N2O* → N2* + O* on Mo(110) precovered with 1.7 C6H6/nm², in-plane cell area 1.75 nm²
functional: harmonic transition-state theory on RPBE//rev-vdW-DF2
remark: an adsorbed state may be short-lived; it may split as it lands
log10 of the forward rate constant in s⁻¹ (200 °C): 12.9
log10 of the forward rate constant in s⁻¹ (300 °C): 12.9
log10 of the forward rate constant in s⁻¹ (400 °C): 13.0

a-InGaO (In:Ga = 1:1), In atom (with a share of the trapped electrons; neighbours O at 2.07, 2.17, 2.32 and 2.45 Å; nearest metal Ga at 2.96 Å; 1.64 Å from the defect) at an O vacancy (charge 0; the missing O was bonded to 3 In and 1 Ga; nearest metals In at 1.6 Å, In at 2.0 Å, Ga at 2.4 Å, In at 2.4 Å and In at 3.7 Å)
functional: r²SCAN
remark: a learned potential made the glass
gain of s electrons in the atom's sphere (relative to the same atom without the defect): 0.13